First-principles data

monoclinic BiSbTe₃ [P2/m], As interstitial, ordered alloy, under the most favorable growth conditions for the defect, Δμ_As = 0 eV relative to the elemental phase | r2SCAN+rVV10 with HSE06 band edges (remark: an unsure finite-size correction; a lower state may be missing; not checked against measurements) | formation energy ΔEf with the Fermi level at the center of the bandgap: 1.80 eV
ZnSe, Mn interstitial, using elemental reference phases for the atomic chemical potentials | rev-vdW-DF2 with HSE06 band edges (remark: a lower state may be missing; not checked against measurements) | formation energy ΔEf with the Fermi level at the center of the bandgap: 1.71 eV | energetically most favorable charge state, Fermi level halfway between VBM and CBM: 2 e
rhombohedral Bi₃SbTe₆ [R-3m], Mn interstitial, chemically ordered alloy, elemental reservoirs (Δμi = 0 for all species) | r2SCAN+rVV10 with HSE06 band edges (remark: a lower state may be missing; not checked against measurements) | formation energy ΔEf with the Fermi level at the center of the bandgap: -0.32 eV | energetically most favorable charge state, Fermi level halfway between VBM and CBM: 2 e
HfZrO4 [P-1], Re on Zr's site, an ordered alloy, with the pure elements as reservoirs | r2SCAN with HSE06 band edges (remark: not checked against measurements) | formation energy ΔEf with the Fermi level at the center of the bandgap: 7.40 eV | energetically most favorable charge state, Fermi level halfway between VBM and CBM: 1 e
ferroelectric LiTaO₃, Mo dopant on a Li site, using elemental reference phases for the atomic chemical potentials | HSE06 hybrid DFT (remark: a hybrid suits this metal reservoir poorly; not checked against measurements) | formation energy ΔEf with the Fermi level at the center of the bandgap: 0.65 eV | energetically most favorable charge state, Fermi level halfway between VBM and CBM: 4 e
luzonite Ga₃AlAs₄, Rh dopant on an Al site, chemically ordered alloy, elemental reservoirs (Δμi = 0 for all species) | r2SCAN with HSE06 band edges (remark: not checked against measurements) | formation energy ΔEf with the Fermi level at the center of the bandgap: 2.28 eV | energetically most favorable charge state, Fermi level halfway between VBM and CBM: -1 e
Zn2SnO4 [P4122], Pd on Sn's site, with the pure elements as reservoirs | r2SCAN with HSE06 band edges (remark: not checked against measurements) | formation energy ΔEf with the Fermi level at the center of the bandgap: 3.87 eV | energetically most favorable charge state, Fermi level halfway between VBM and CBM: 0.00 e
monoclinic B₄C [Cm], Pd interstitial, using elemental reference phases for the atomic chemical potentials | HSE06 hybrid DFT (remark: a lower state may be missing; a hybrid suits this metal reservoir poorly; not checked against measurements) | formation energy ΔEf with the Fermi level at the center of the bandgap: 5.29 eV | energetically most favorable charge state, Fermi level halfway between VBM and CBM: 0.00 e | formation energy at the VBM for charge state +2: 4.45 eV | formation energy at the VBM for charge state +1: 4.62 eV | formation energy at the VBM for charge state 0: 5.29 eV | formation energy at the VBM for charge state -2: 11.94 eV
2H-MoSe2 [P63/mmc], Co on Mo's site, with the pure elements as reservoirs | HSE06 hybrid DFT (remark: a hybrid suits this metal reservoir poorly; not checked against measurements) | formation energy ΔEf with the Fermi level at the center of the bandgap: 3.42 eV | energetically most favorable charge state, Fermi level halfway between VBM and CBM: -1 e | formation energy at the VBM for charge state +1: 3.54 eV | formation energy at the VBM for charge state 0: 3.57 eV | formation energy at the VBM for charge state -1: 4.12 eV | formation energy at the VBM for charge state -2: 5.08 eV
Ga7AlAs8 [F-43m], La on Ga's site, an ordered alloy, on the 4a site with 4 As neighbours at a mean 2.46 Å, with the pure elements as reservoirs | HSE06 hybrid DFT (remark: a hybrid suits this metal reservoir poorly; not checked against measurements) | formation energy ΔEf with the Fermi level at the center of the bandgap: 0.33 eV | energetically most favorable charge state, Fermi level halfway between VBM and CBM: 0.00 e | formation energy at the VBM for charge state 0: 0.33 eV
orthorhombic PbZrO₃ [Pbam], Fe dopant on a Pb site, Wyckoff site 4g, coordinated by 4 O atoms, average bond length 2.50 Å, chemical potentials set to those of the pure elements | r2SCAN with HSE06 band edges (remark: not checked against measurements) | formation energy ΔEf with the Fermi level at the center of the bandgap: 0.99 eV | energetically most favorable charge state, Fermi level halfway between VBM and CBM: 0.00 e
cubic CeO₂, Au dopant on a Ce site, using elemental reference phases for the atomic chemical potentials | rev-vdW-DF2 with HSE06 band edges (remark: not checked against measurements) | formation energy ΔEf with the Fermi level at the center of the bandgap: 12.00 eV | energetically most favorable charge state, Fermi level halfway between VBM and CBM: -1 e